First-principles data

r²SCAN gives SbTeTh (P4/nmm, no. 129) an electronic density of states near the Fermi level (within about 0.4 eV) of 0.427 states/eV per atom.

rev-vdW-DF2 gives CrNbSe4 (Pmn21, no. 31) an electronic density of states near the Fermi level (within about 0.4 eV) of 0.451 states/eV per atom, a spin polarisation of the electronic states near the Fermi level of 9.08 % and a largest on-site spin moment of 2.467 μ_B.